Formula	Space group	Functional	Average volume per atom [Å³/atom]
Pb2GeSn	R-3m	r²SCAN+SOC	35.2
MgCdZnO3	P-3m1	SevenNet-l3i5 (machine-learned potential)	11.1
CN	Pnnm	r²SCAN+D3(BJ)	6.1
Al4PdNiRu4	Amm2	AM05	13.1